slab model of the orthorhombic Pca21 HfO<sub>2</sub> (001) surface (free-standing, 6 cation layers), polar axis c, with 1 × (O replaced by N on the positive face and O replaced by F on the negative face) per 26 Å² cell by HSE06 on r2SCAN+rVV10 geometries (remark: this method missed its lab check; the k-mesh can miss a band edge) => bulk-referenced IP on the positive side of the polarization 8.18 eV, E<sub>vac</sub> − E<sub>VBM</sub>(bulk) at the negative polar surface 8.47 eV
slab model of the orthorhombic Pca21 Hf<sub>0.5</sub>Zr<sub>0.5</sub>O<sub>2</sub> (111) surface (free-standing, 5 cation layers), polar axis c, Hf and Zr in alternate planes, with 4 H2O taken up on each face per 45 Å² cell by one-shot HSE06 on r2SCAN+rVV10 orbitals and geometries (remark: this method missed its lab check; some molecules are loosely bound and turn easily; sensitive to the arrangement of H; the k-mesh can miss a band edge) => bulk-referenced IP on the positive side of the polarization 5.90 eV, E<sub>vac</sub> − E<sub>VBM</sub>(bulk) at the negative polar surface 7.35 eV
substrate-free ZrO<sub>2</sub> film 5 cation layers thick, cut parallel to the (111) plane of the non-polar Pbcn crystal, indexed on a 5.0 × 5.6 × 5.2 Å cell, with 2 × (O replaced by 2 F) on each face per 48 Å² cell by one-shot HSE06 on r2SCAN+rVV10 orbitals and geometries (remark: this method missed its lab check; the Pbcn crystal isn't quite a minimum; the k-mesh can miss a band edge) => ionization energy from the bulk VBM averaged over both surfaces 9.73 eV